{"compound": "intermetallic YPtIn4", "space_group": "Cmcm, orthorhombic", "method": "r²SCAN", "mean Bader basin volume (Y) [Å³]": 17.9, "mean Bader basin volume (Pt) [Å³]": 25.4, "mean Bader basin volume (In) [Å³]": 23.7}
{"compound": "C12H8AgN2O4", "space_group": "P21/c", "method": "r2SCAN+rVV10", "mean Bader basin volume (Ag) [Å³]": 16.8, "mean Bader basin volume (C) [Å³]": 9.3, "mean Bader basin volume (O) [Å³]": 16.6, "mean Bader basin volume (N) [Å³]": 13.0, "mean Bader basin volume (H) [Å³]": 5.6}
{"compound": "CoSbP", "space_group": "Pbca", "method": "r²SCAN", "mean Bader basin volume (Co) [Å³]": 11.4, "mean Bader basin volume (Sb) [Å³]": 20.6, "mean Bader basin volume (P) [Å³]": 16.5}
{"compound": "RbUSeS", "space_group": "R3m, rhombohedral", "method": "r2SCAN+rVV10", "mean Bader basin volume (Rb) [Å³]": 28.3, "mean Bader basin volume (U) [Å³]": 22.2, "mean Bader basin volume (Se) [Å³]": 36.8, "mean Bader basin volume (S) [Å³]": 32.5}
{"compound": "CuPdSe4 (copper palladium selenide)", "space_group": "C2/m, monoclinic", "method": "r²SCAN", "mean Bader basin volume (Cu) [Å³]": 12.0, "mean Bader basin volume (Pd) [Å³]": 15.7, "mean Bader basin volume (Se) [Å³]": 22.4}
{"compound": "La8As3P3N", "space_group": "R-3m, rhombohedral", "method": "r2SCAN+rVV10", "mean Bader basin volume (La) [Å³]": 25.0, "mean Bader basin volume (As) [Å³]": 35.7, "mean Bader basin volume (P) [Å³]": 33.5, "mean Bader basin volume (N) [Å³]": 19.7}
{"compound": "Sr2InRhO5 (strontium indium rhodium oxide)", "space_group": "Cmc2_1, orthorhombic", "method": "r²SCAN", "mean Bader basin volume (Sr) [Å³]": 16.1, "mean Bader basin volume (In) [Å³]": 13.0, "mean Bader basin volume (Rh) [Å³]": 13.3, "mean Bader basin volume (O) [Å³]": 13.4}
{"compound": "Ba7Cu3", "space_group": "P63mc", "method": "r²SCAN", "mean Bader basin volume (Ba) [Å³]": 43.8, "mean Bader basin volume (Cu) [Å³]": 44.7}
{"compound": "MnVTe4 (manganese vanadium telluride)", "space_group": "P2/m, monoclinic", "method": "r2SCAN+rVV10", "mean Bader basin volume (Mn) [Å³]": 12.2, "mean Bader basin volume (V) [Å³]": 11.6, "mean Bader basin volume (Te) [Å³]": 33.4}
{"compound": "RbInGeTe3", "space_group": "Cmcm, orthorhombic", "method": "r2SCAN+rVV10", "mean Bader basin volume (Rb) [Å³]": 29.6, "mean Bader basin volume (In) [Å³]": 22.1, "mean Bader basin volume (Ge) [Å³]": 20.5, "mean Bader basin volume (Te) [Å³]": 44.5}
{"compound": "intermetallic SmCu2Sn2", "space_group": "P4/nmm, tetragonal", "method": "r²SCAN", "mean Bader basin volume (Sm) [Å³]": 20.6, "mean Bader basin volume (Cu) [Å³]": 16.6, "mean Bader basin volume (Sn) [Å³]": 24.5}
{"compound": "BaHfSe3", "space_group": "C2/c", "method": "r2SCAN+rVV10", "mean Bader basin volume (Ba) [Å³]": 28.3, "mean Bader basin volume (Hf) [Å³]": 12.9, "mean Bader basin volume (Se) [Å³]": 33.3}
{"compound": "La4GeS3", "space_group": "R-3m, rhombohedral", "method": "r2SCAN+rVV10", "mean Bader basin volume (La) [Å³]": 23.1, "mean Bader basin volume (Ge) [Å³]": 34.2, "mean Bader basin volume (S) [Å³]": 29.2}
{"compound": "intermetallic ZrCrCo", "space_group": "Amm2, orthorhombic", "method": "r²SCAN", "mean Bader basin volume (Zr) [Å³]": 14.9, "mean Bader basin volume (Cr) [Å³]": 14.9, "mean Bader basin volume (Co) [Å³]": 15.8}
{"compound": "Y4InSnO (yttrium indium tin oxide)", "space_group": "Cmcm, orthorhombic", "method": "r²SCAN", "mean Bader basin volume (Y) [Å³]": 18.0, "mean Bader basin volume (In) [Å³]": 44.4, "mean Bader basin volume (Sn) [Å³]": 45.7, "mean Bader basin volume (O) [Å³]": 13.6}
{"compound": "ZnSnTeO6", "space_group": "P-31c, trigonal", "method": "r²SCAN", "mean Bader basin volume (Zn) [Å³]": 9.6, "mean Bader basin volume (Sn) [Å³]": 9.9, "mean Bader basin volume (Te) [Å³]": 8.5, "mean Bader basin volume (O) [Å³]": 12.8}
{"compound": "Tl2BaMnCl6", "space_group": "P21/c", "method": "r2SCAN+U+rVV10", "mean Bader basin volume (Tl) [Å³]": 31.2, "mean Bader basin volume (Ba) [Å³]": 26.8, "mean Bader basin volume (Mn) [Å³]": 11.3, "mean Bader basin volume (Cl) [Å³]": 32.0}
{"compound": "GdNi2O4", "space_group": "Fd-3m", "method": "r2SCAN+U", "mean Bader basin volume (Gd) [Å³]": 16.7, "mean Bader basin volume (Ni) [Å³]": 8.6, "mean Bader basin volume (O) [Å³]": 12.3}
{"compound": "SrAlSiH", "space_group": "P3m1, trigonal", "method": "r²SCAN", "mean Bader basin volume (Sr) [Å³]": 19.1, "mean Bader basin volume (Al) [Å³]": 8.3, "mean Bader basin volume (Si) [Å³]": 38.9, "mean Bader basin volume (H) [Å³]": 10.3}
{"compound": "C4H8Br2CdN8", "space_group": "P2_1/c, monoclinic", "method": "r2SCAN+rVV10", "mean Bader basin volume (Cd) [Å³]": 16.0, "mean Bader basin volume (C) [Å³]": 5.6, "mean Bader basin volume (N) [Å³]": 17.0, "mean Bader basin volume (H) [Å³]": 3.1, "mean Bader basin volume (Br) [Å³]": 37.5}
{"compound": "C9H8OS", "space_group": "P2_12_12_1, orthorhombic", "method": "r2SCAN+rVV10", "mean Bader basin volume (C) [Å³]": 12.1, "mean Bader basin volume (H) [Å³]": 6.3, "mean Bader basin volume (O) [Å³]": 18.8, "mean Bader basin volume (S) [Å³]": 17.2}
{"compound": "RaIn2Po4", "space_group": "I422", "method": "r2SCAN+rVV10", "mean Bader basin volume (Ra) [Å³]": 34.3, "mean Bader basin volume (In) [Å³]": 24.6, "mean Bader basin volume (Po) [Å³]": 49.7}
{"compound": "RhIrPt14", "space_group": "Amm2", "method": "r²SCAN", "mean Bader basin volume (Rh) [Å³]": 13.4, "mean Bader basin volume (Ir) [Å³]": 15.1, "mean Bader basin volume (Pt) [Å³]": 15.3}
{"compound": "Sr3Co2TaO9 (strontium cobalt tantalum oxide)", "space_group": "C2, monoclinic", "method": "r2SCAN+U", "mean Bader basin volume (Sr) [Å³]": 15.7, "mean Bader basin volume (Co) [Å³]": 7.2, "mean Bader basin volume (Ta) [Å³]": 8.7, "mean Bader basin volume (O) [Å³]": 12.4}